[r2SCAN+rVV10] one Ti atom on a perfect, vacancy-free 1T-TiS2 ML sheet (freestanding) (remark: this method missed its lab check): binding energy at the global-minimum site with respect to the free atom, positive if bound = 5.45 eV, energy of the transition state for crossing the sheet, with the free atom as zero = -3.54 eV, energy relative to bulk Ti at its deepest site = -0.57 eV, relative energy of the pass-through transition state (zero: Ti atom in its bulk) = 1.33 eV
[r2SCAN+rVV10] methylated amorphous SiO2 with 2.8 Si-CH3/nm² and 1.4 OH/nm² (model of SiOCH), reaction RuCpEt(CO)2 → Ru(C5H5)Et(CO)* + CO (RuCpEt(CO)2 = dicarbonyl(cyclopentadienyl)(ethyl)ruthenium), 1.45 nm² cell (remark: one patch of a glass that a learned potential made; the slab may have a lower form): r(Ru–O) for the bond formed, product structure = 2.26 Å
[HSE06 on r2SCAN geometries] interstitial Ni in amorphous SiO2, mean over cells' lowest sites (remark: not checked against measurements; a learned potential made the glass): (2+/+) charge transition level above the VBM = 2.26 eV, (+/0) charge transition level above the VBM = 5.16 eV, (0/−) charge transition level above the VBM = 5.40 eV
[r2SCAN+rVV10] bare TiN(100), Mo(C6H6)2 adsorbed, 1.16 nm² cell: change in the surface-normal dipole moment per cell on adsorption, positive if its positive end is on the vacuum side = 0.29 e Å, adsorption-induced change in work function, ΔW = -0.47 eV, zero-point vibrational energy correction to E_ads = -0.01 eV, harmonic adsorption entropy at 250 °C and 1 bar = -156 J/(mol K)
[binary-encounter-Bethe (BEB) theory on Hartree-Fock orbitals with an ωB97M-V threshold] gaseous Rh(NH3), name: amminerhodium (remark: not checked against measurements; Hartree-Fock's electronic state may differ from DFT's): peak value of the total electron ionisation cross-section Q_ion = 9.57 Å², electron energy at which the ionization cross section peaks = 67 eV
[transition-state theory on r2SCAN+rVV10] OH-terminated amorphous Al2O3 (7.2 OH nm⁻²), reaction [C4H9O3P]H* + Ru(EtCp)2 → [C4H9O3P]Ru(EtCp)* + EtCpH (Ru(EtCp)2 = bis(ethylcyclopentadienyl)ruthenium) at a full inhibitor layer of butylphosphonic acid (bound by BuPO3H2 + OH* → PC4H10O3* + H2O; 5.4 per nm²), less one molecule per cell,, 1.11 nm² cell, gas at 10 Pa (remark: not checked against measurements; one patch of a glass that a learned potential made; the reference layer relaxed to a lower form; the slab has a lower form; with estimated vibrations): log₁₀ of the net reaction rate per surface site (s⁻¹) at 150 °C, side reactions ignored = -20.6, log₁₀ of the net reaction rate per surface site (s⁻¹) at 250 °C, side reactions ignored = -17.1, log₁₀ of the net reaction rate per surface site (s⁻¹) at 350 °C, side reactions ignored = -14.8
[LAK ΔSCF on r2SCAN geometries] amorphous phase of In-Ga-Zn-O with 1:1:4 cation stoichiometry, O atom (of a hydroxyl; neighbours Zn at 2.02 Å (which has 4 O), Zn at 2.09 Å (4 O), In at 2.27 Å (5 O); H at 0.982 Å; 0.98 Å from the defect) at an O vacancy holding two H (charge +2; as one H on metal and a hydroxyl; the missing O was bonded to 1 In and 3 Zn; nearest metals Zn at 1.9 Å, Zn at 2.0 Å, Zn at 2.4 Å, In at 2.6 Å and Ga at 3.1 Å) (remark: a learned potential made the glass; without the cell's charged background, about 0.2 eV higher per unit of positive charge): ΔBE(O 1s) relative to the O mean in the defect-free film = 1.60 eV
[HSE06 on r2SCAN+rVV10 geometries] polar Pca2₁ phase of ZrO2 with 3.12 cat.% Mg and compensating vacancies on 1.56% of O sites, (001) film at -3% biaxial strain, one quasi-random Zr31MgO63 cell, uniform polarization reversal with the polar and spacer layers swapping roles: calculated E_g (at the transition state) = 5.28 eV
[transition-state theory on r2SCAN+rVV10 with RPBE's prefactor] single Ru adatom at a close-packed step of fcc Co(100) (remark: this method missed its lab check on barriers; the adatom is metastable, as it's lower once it enters or rearranges the surface): Γ_edge per path for hops along the step foot at 25 °C = 1.5e+07 s⁻¹, Γ_edge per path for hops along the step foot at 100 °C = 1.7e+08 s⁻¹, Γ_edge per path for hops along the step foot at 250 °C = 2.6e+09 s⁻¹, Γ_edge per path for hops along the step foot at 400 °C = 1.2e+10 s⁻¹
[HSE06-D3(BJ)//r2SCAN+rVV10 with a ωB97M-V cluster correction] Si(100)-(2×1), with one F on each dimer atom, etch step (*Si)SiF3 + H(g) → *Si• + SiHF3(g) (H• breaking the last Si-Si back bond; once the site has reacted with 2 F2), 1.18 nm² cell (remark: not checked against measurements): adsorption energy E_ads prior to reaction, with negative values for exothermic adsorption = 0.03 eV, energy change of reaction, separated reactants to products after desorption = -1.71 eV, reaction energy to the adsorbed products, referenced to the separated reactants, excluding desorption = -2.13 eV, desorption energy (E_des) of the gas-phase product = 0.42 eV
[PBEsol on HSE06 geometries] InGaZnO4 in P2/m, No. 10, lithium-on-zinc substitution complexed with the oxygen vacancy, Ga and Zn ordered in rows, charge 0, spin 1/2, on the O site with 3 In and 1 Zn at a mean 2.12 Å, about Cs symmetry, nucleus: In with 5 O at 2.13 to 2.21 Å, 3.38 Å from the atom with the most spin, mean of 2 alike (remark: this charge is never the stable one): quadrupolar coupling constant C_Q of ¹¹⁵In = 217 MHz, spin density integrated over the atom's Voronoi cell = 0.112 electrons
[transition-state theory on optB88-vdW//r2SCAN+rVV10 (no better than guessing on published processes)] pristine Mo(110) compared with an amorphous Si3N4 surface carrying 4.3 NH2 and 4.3 NH groups per nm², initial uptake of bis(tert-butylimido)bis(dimethylamido)molybdenum after the inhibitor (dimethylamino)trimethylsilane (100 Pa; a full layer wherever it stays), precursor at 10 Pa (remark: r2SCAN+rVV10 missed its lab check on sticking probabilities; first steps on ideal surfaces, not a film's selectivity; one patch of a glass that a learned potential made; the limits are for a further step that takes 1 s or no time; the slab has a lower form; this approach missed its lab check on selectivity; uptake on Mo(110) may be too low): lower bound on the base-10 logarithm of the uptake rate on Mo(110) relative to Si3N4 at 350 °C = -10.6, upper bound on log10 of the uptake-rate ratio, Mo(110) to Si3N4, at 350 °C = -8.2